Calculated properties

We ran DFT-r2SCAN on cubic ScPdAuSn (space group #216) (at the lattice parameters of ScPdCuSn) and found that its mean distance to the closest neighbouring atom is 2.799 Å and its mean distance between the gold site and the 8 closest atoms is 2.799 Å.
When rhombohedral Hf3TaN3 (space group #160) (at the lattice parameters of Hf3ZrN3) is calculated with DFT-r2SCAN (remark: without LO-TO splitting), the maximum zone-center phonon frequency (no LO-TO splitting) is 533 cm-1.